First-principles data

LDA+U gives CoBiO₂S [Pmm2, #25] (remark: not the ground state) a net magnetic moment μ of 0.5 μ_B/atom.